## monoclinic Ga2S3 (Cc)
DFT-r2SCAN results
density: 3.56 g/cc
E_hull (compound itself excluded from the hull): -32 meV per atom
cohesive energy per atom: 3.72 eV/atom
observed: density = 3.65 g/cm³ (298 K), cohesive energy = 3.92 eV per atom (heats of formation)

## Li5Ni4GaTi2O12 (C2, No. 5)
DFT-r2SCAN results
density: 4.93 g/cc
E_hull (compound itself excluded from the hull): 29 meV per atom
cohesive energy per atom: 5.20 eV/atom

## Y4PtAu3Sn4 (P-43m, No. 215)
DFT-PBEsol results
density: 9.23 g/cc
E_hull (compound itself excluded from the hull): 12 meV per atom
total DOS at the Fermi energy: 0.30 per eV per atom

## KTlS (Pnma, No. 62)
DFT-PBEsol results
density: 5.08 g/cc
E_hull (compound itself excluded from the hull): -8 meV per atom

## SrIr2Sb2 (P4/nmm)
DFT-r2SCAN results
density: 10.74 g/cc
E_hull (compound itself excluded from the hull): 24 meV per atom
cohesive energy per atom: 4.81 eV/atom
total DOS at the Fermi energy: 0.42 per eV per atom

## YCu3O3 (Im-3, No. 204)
r2SCAN+U results
density: 5.91 g/cc
E_hull (compound itself excluded from the hull): 62 meV per atom

## NbGe2 (P6222)
DFT-r2SCAN results
density: 8.15 g/cc
E_hull (compound itself excluded from the hull): -35 meV per atom
cohesive energy per atom: 5.05 eV/atom
total DOS at the Fermi energy: 0.47 per eV per atom
observed: density = 8.2 g/cm³ (CrSi2 type, x-ray density)

## GaAlSe3 (P-3m1, No. 164)
r2SCAN+rVV10 results
density: 4.76 g/cc
cohesive energy per atom: 3.79 eV/atom